DFT results

Q: What does r2SCAN+rVV10 give for a surface Ru atom (bonded to 2 H and 9 Ru; level with the adsorbate-free surface's top heavy atom; one of 3 alike) beside reacted Ta(NtBu)(NEt2)3 (turned into C16H40N4Ta (with H from the slab, with no bond to the surface)) on ruthenium (0001) bearing a complete H adlayer in the fcc positions (0.63 nm⁻² coverage) (remark: other products may be lower)?
A: The shortest Ru–H bond length is 1.88 Å, the largest bonded Ru–H distance is 1.90 Å, the shortest Ru–Ru bond is 2.59 Å and the maximum bond distance r_max(Ru–Ru) is 2.72 Å.

Task: estimate the PBE0-D3(BJ)/SMD//B3LYP-D4 result for the aqueous cleavage of the Zn-S bond of Zn(OH)(H2O)2-SH (a cluster model of ZnS) by HBr (3 further explicit waters, etchant at 1 mol/L, its parts already together, an alternative to the lowest path found, a path on which the metal first binds the new group) (remark: this method missed its lab check; the metal has fewer neighbors than in many solids, so may react far more easily than its film; the metal may hold too few waters; ωB97M-V's barriers on metals are below measured ones).
Answer: maximum Gibbs energy rise from the reactants or any minimum to a later transition state at 25 °C 71.0 kJ mol⁻¹

Task: estimate the harmonic transition-state theory on optB88-vdW//rev-vdW-DF2 result for the reaction MoO2(acac)2* → MoO2(CH3C(O)CHC(CH2)O)(acac)* + H* on Mo(321) precovered with 7.8 H per nm² (1.67 nm² cell, acac: acetylacetonate) (remark: the same calculation in rev-vdW-DF2 missed its lab check on clean surfaces' barriers; the barrier may be far too high, as the path may not begin at the reactant's lowest pose; may be too fast, as any rise to the separated fragments isn't counted; further bonds break past the saddle).
Answer: log10(kf/s⁻¹) at 200 °C 4.1, log10(kf/s⁻¹) at 300 °C 5.7, log10(kf/s⁻¹) at 400 °C 6.8 and log₁₀ of the reaction probability per gas-surface collision at 300 °C, without blocking by the layer 0.0

Task: estimate the PBE0-D3(BJ) on r2SCAN+rVV10 geometries result for the reaction Si-N + HBr → Si-Br + H-N of one molecule with one Si-N bond in Si4O5N2 with an amorphous structure (one representative scissile bond of 1.73 Å making angles of 111° and 117° at N, first shells: 3 O and 1 N around the attacked Si, 3 Si around the leaving N) (remark: a learned potential made the glass; the attacked bond doesn't fully break).
Answer: theoretical Γ-point electronic gap of the cell in the reaction's final state 6.29 eV

Q: What does r2SCAN on HSE06 geometries give for B_Al-O_N in wurtzite AlN (charge 0, spin 1/2, about Cs symmetry, nucleus: Al with 4 N at 1.87 to 1.92 Å, 3.09 Å from the atom with the most spin, mean of 2 alike) (remark: the sign means little, as η is near 1)?
A: The quadrupole coupling constant CQ(²⁷Al) is -2.31 MHz.

Q: What does r2SCAN+rVV10 give for the band of the Ge-O stretch of OH bonded to Ge (2 modes per cell) at the reacting site after the step O-H* + Hf(NEtMe)4 → O-Hf(NEtMe)3* + HNEtMe on 2×1-reconstructed (100) face of germanium with each row consisting of identically oriented OH–Ge–Ge–H dimers (cell area 1.3 nm²) (remark: not checked against measurements; the product may have lower forms)?
A: The IR intensity per cell with the field normal to the surface is 25 km/mol.

Q: What does r2SCAN+rVV10 give for the band of the O-H stretch of hydrogen-bonded OH bonded to Ga and Hf (one mode per cell) at the reacting site after the step O-H* + GaEt3 → O-GaEt2* + C2H6 on hydroxylated monoclinic HfO2(-111), with 2.3 terminal OH and 2.3 bridging OH per nm² (1.3 nm² cell) (remark: such values missed their lab check in r2SCAN+rVV10; the product may have lower forms; rough for a hydrogen-bonded group)?
A: The anharmonicity-corrected wavenumber (Morse model) is 3536 cm⁻¹.

Task: estimate the r2SCAN+rVV10//rev-vdW-DF2 result for the reaction Sc(Me-amd)Cp2* → Sc(cyclo[CCHCHCHCH])(Me-amd)(Cp)* + H* on Al/Sc-terminated Al3Sc(111) precovered with 3.4 C2H5 per nm² (2.03 nm² cell, Me-amd: N,N'-dimethylacetamidinate) (remark: the same calculation in rev-vdW-DF2 missed its lab check on clean surfaces' barriers).
Answer: Ea from the adsorbed reactant 1.45 eV and transition-state energy relative to the gas-phase reactant 0.61 eV

Task: estimate the HSE06 hybrid DFT result for Mg on Al's site next to Mg on Al's site in theta-Al2O3 in C2/m (charge +1, spin 3/2, on the Al site with 4 O at a mean 1.77 Å and the Al site with 6 O at a mean 1.93 Å, about C1 symmetry, nucleus: O with 1 Al at 1.88 Å and 2 Mg at 1.91 to 2.06 Å, with the most spin).
Answer: a_iso(¹⁷O) -15.0 MHz, A_dip(¹⁷O) (A∥ = A_iso + 2A_dip) -42.2 MHz, ¹⁷O CQ -15.3 MHz, electric field gradient asymmetry parameter 0.17, Voronoi spin population of the atom 0.854 electrons and site-projected net spin of s character (PAW sphere) 0.012 electrons

Task: estimate the r2SCAN+rVV10 result for the reaction Y-O-H* + TiCl4 → Y-O-TiCl3* + HCl (next cycle's ligand exchange; following O-H* + YCp3 → O-Y(C5H5)2* + CpH and then O-Y(C5H5)2* + H2O → O-Y(C5H5)(OH)* + CpH and then O-Y(C5H5)(OH)* + H2O → O-Y(OH)2* + CpH; the grafted Y is bonded to three O and one OH of the surface) on (101)-oriented alpha-cristobalite SiO2 with a silanol number of 4.9 OH/nm2 (all single silanols) (1.63 nm² supercell) (remark: this method missed its lab check on barriers; a surface group had already gained or lost an atom, unlike in the equation; the starting fragment isn't quite the equation's).
Answer: Ea (from the adsorbed state) 0.85 eV, relative energy of the TS (separated reactants = 0) -1.19 eV, reverse activation energy relative to the adsorbed products 0.24 eV and largest energy rise from any state to any later state along the reaction coordinate, including product desorption 1.03 eV

Task: estimate the r2SCAN+rVV10 on rev-vdW-DF2 geometries result for an ordered monolayer of the amine C10H6F17N (R-NH2 → RNH2*, R = 1H,1H,2H,2H-perfluorodecyl) on clean monoclinic ZrO2(-111) (grafting density 3.38 molecules/nm², 3 per simulation cell) (remark: not checked against measurements).
Answer: ΔE_rxn per molecule (vs uncoated surface + gas, negative if favourable) -2.01 eV

Q: What does TASK give for B substituting for Si, plus added H, near the SiO2/Si(001) interface in structural model 3 (Si side of interface 1, d = 3.5 Å) (remark: one site in one model; the same calculation in HSE06 missed its lab check)?
A: The defect level (0/-1) above EV of silicon is 0.74 eV.

Task: estimate the r2SCAN meta-GGA result for an O vacancy (charge +2) in amorphous Ga-Zn oxide (Ga:Zn = 1:2) (remark: not checked against measurements; a learned potential made the glass; without the cell's charged background, about 0.2 eV higher per unit of positive charge; with the core hole its sign may differ; most sites include a lasting rearrangement of the glass).
Answer: initial-state O 1s ⟨EB(with defect) − EB(without defect)⟩ over the same O atoms within 4 Å of the defect (average of 31 sites) 0.15 eV, minimum over 31 defect sites of the mean initial-state O 1s core-level binding-energy shift of O atoms within 4 Å of the defect, relative to the same atoms without the defect -0.22 eV and initial-state O 1s BE shift (avg. over O within 4 Å of the defect vs. same atoms without it, max. of 31 sites) 0.52 eV

Q: What does RPBE on r2SCAN geometries give for Re migration by the interstitial mechanism in HfB2 in P6/mmm (remark: not checked against measurements)?
A: The migration barrier within the (001) plane is 2.92 eV, the migration barrier in all three dimensions is 3.17 eV, the energy cost of the true interstitial over the most stable form, where it replaces a host atom on its site is 2.01 eV and the diffusion barrier between interstitial sites, excluding paths that rest on a host atom's site is 1.15 eV.

Q: What does PBE0-D3(BJ) on r2SCAN+rVV10 geometries give for the reaction Ga-O + HBr → Ga-Br + H-O of one molecule with one Ga-O bond in InGaZnO4 with an amorphous structure (one scissile bond of 1.91 Å chosen for a low-energy product, 5 O around the attacked Ga, 3 Ga around the leaving O at 125° and 131° to the scissile bond) (remark: a learned potential made the glass)?
A: The theoretical Γ-point band gap of the cell before the molecule is introduced is 3.42 eV.

Q: What does HSE06 hybrid DFT give for S_O-V_O in wurtzite OZn (charge +1, spin 1/2, about Cs symmetry, nucleus: O with 4 Zn at 1.94 to 1.99 Å, 4.73 Å from the atom with the most spin, mean of 2 alike) (remark: this charge is never the stable one)?
A: The oxygen-17 hyperfine interaction tensor eigenvalue closest to zero is -11.5 MHz, the principal component of A(¹⁷O) with the second-largest magnitude is -11.6 MHz, the largest-magnitude principal value of the ¹⁷O hyperfine tensor is -22.3 MHz and the core-polarization contribution to the ¹⁷O isotropic hyperfine coupling constant is 2.69 MHz.

Task: estimate the HSE06 hybrid DFT result for the point defect Ta_Si in zincblende Si0.5Ge0.5 (an ordered alloy, charge -1, spin 1, about Td symmetry, nucleus: Si with 4 Ge at 2.39 to 2.40 Å, 7.87 Å from the atom with the most spin, mean of 12 alike) (remark: the isotropic part lacks core polarization).
Answer: ²⁹Si principal hyperfine coupling constant (smallest in magnitude) -1.15 MHz, ²⁹Si A-tensor principal component of second-largest magnitude -1.31 MHz and largest-magnitude principal value of the ²⁹Si hyperfine tensor -1.41 MHz

Task: estimate the r2SCAN with a full core hole result for an O atom (neighbours Ga at 1.84 Å (which has 4 O), Ga at 1.84 Å (4 O), In at 2.14 Å (7 O)) in a-In-Ga-O (cation ratio In:Ga = 1:2) (no defects, quench #3, broadening = 1 eV, energy calibrated to expt. ZnO peak) (remark: not checked against measurements; a learned potential made the glass).
Answer: σ_peak (O K-edge absorption, 1st of 3 peaks) 1.10 Mb, σ_abs at O K-edge peak 2 of 3 1.01 Mb and σ_peak (O K-edge XAS, peak 3 of 3) 0.41 Mb

Task: estimate the r2SCAN meta-GGA result for an O atom (bonded to 3 In and 1 Zn; 3.13 Å from the defect) at interstitial H (charge -1; as H on metal; nearest metals Zn at 1.7 Å, In at 1.9 Å, Zn at 2.9 Å, Zn at 3.3 Å and Zn at 3.4 Å) in amorphous In-Zn oxide (In:Zn = 1:1) (remark: not checked against measurements; a learned potential made the glass; usually not the lowest form at this charge; includes a lasting rearrangement of the glass; without the cell's charged background, about 0.2 eV higher per unit of positive charge; with the core hole its sign may differ).
Answer: initial-state oxygen 1s core-electron binding energy minus its mean value in the film without defects 0.47 eV and change in the atom's initial-state O 1s binding energy on introducing the defect 0.32 eV

Task: estimate the r2SCAN+rVV10 on r2SCAN geometries result for the recoil ejection of Cl from the surface of bare NiAl(110) + 4.3 Cl/nm² (kick along the outward normal to the Cl atom, which has 1 Cl-Ni and 1 Cl-Al bonds to the surface and is outermost, 0.92 nm² cell at 0 K) (remark: not checked against measurements).
Answer: frozen-geometry removal energy E_rem of neutral Cl 3.60 eV

Q: What does rev-vdW-DF2 give for a single Ni adatom on clean RuO2(110) (remark: the same calculation in r2SCAN+rVV10 missed its lab check on barriers)?
A: The activation energy for adatom hopping along the easiest direction is 0.370 eV and the activation energy for adatom hopping in the second easiest direction is 1.433 eV.

Task: estimate the HSE06 hybrid DFT result for an O vacancy in amorphous In-Al-Zn oxide (In:Al:Zn = 3:1:2) (mean over 3 sites with 1 In + 1 Al + 2 Zn around the O site) (remark: a learned potential made the glass; probably too shallow; leaves out levels buried in the valence band; some of its traps are shallow in r2SCAN, and may ionise in a larger cell).
Answer: occupied defect-state KS energy minus CBM energy, charge 0 -1.26 eV

Task: estimate the PBEsol ΔSCF on r2SCAN geometries result for C on Si's site next to Ga on Si's site in 4H-SiC in P63mc (4H polytype, charge -1, on the Si site with 4 C at 1.89 to 1.90 Å and the Si site with 4 C at 1.88 to 1.89 Å, atom: C with 3 Si at 1.83 to 1.84 Å and 1 Ga at 1.98 Å, 2.0 Å from the defect) (remark: such values missed their lab check).
Answer: carbon 1s core-electron binding energy minus its value at the same site in the defect-free lattice -0.99 eV and C 1s core-level binding energy shift relative to the average over C sites in the perfect crystal -0.96 eV

Task: estimate the harmonic transition-state theory on RPBE//rev-vdW-DF2 result for the reaction SiH3CH3* → SiH2CH3* + H* on Si-terminated MnP-type RhSi(011) (axes b < a < c) precovered with 4.4 PF3 per nm² (surface cell area 1.58 nm²).
Answer: log10(k_rev/s⁻¹) at 300 °C, per site at unit coverages 10.6